hexagonal Zr₄PbCdC₂ [P-6m2], constrained to the Zr₄GeCdC₂ lattice by GGA-PBEsol => electronic density of states near the Fermi level (within about 0.2 eV) 0.519 states/eV per atom
rhombohedral Ag₂IrBr₆ [R-3] by HSE06+D3(BJ) => electronic density of states near the Fermi level (within about 0.2 eV) 0.730 states/eV per atom
RuFe3Al4 [P4/mmm] by PBEsol+SOC => electronic density of states near the Fermi level (within about 0.2 eV) 1.005 states/eV per atom, largest single-site spin moment (m_max) 0.770 μB, largest orbital moment magnitude on any atom 0.048 μB
orthorhombic LaTiAgN [Cmcm], constrained to the LaZrAgN lattice by r²SCAN => electronic density of states near the Fermi level (within about 0.2 eV) 0.743 states/eV per atom
rhombohedral LaTiP₂ [R-3m] by GGA-PBEsol => electronic density of states near the Fermi level (within about 0.2 eV) 0.540 states/eV per atom, mean Fermi speed 4.207 10⁵ m/s, G_H 58.36 GPa, Hill-averaged Young's modulus 147.9 GPa, stiffness matrix element C11 170.8 GPa, stiffness matrix element C12 53.49 GPa
tetragonal Ti₂CoAl₅ [P4/mmm] by GGA-PBEsol => electronic density of states near the Fermi level (within about 0.2 eV) 0.604 states/eV per atom, DOS spin polarization near E_F -22.70 %, G_H 81.42 GPa, Hill-averaged Young's modulus 200.7 GPa, stiffness matrix element C11 232.9 GPa, stiffness matrix element C12 56.39 GPa
D03 Cu₃Sn by DFT-LDA => electronic density of states near the Fermi level (within about 0.2 eV) 0.201 states/eV per atom, mean Fermi speed 12.93 10⁵ m/s
In2Se3 [R-3m], at 2 GPa by r²SCAN (remark: doubtful) => electronic density of states near the Fermi level (within about 0.2 eV) 0.842 states/eV per atom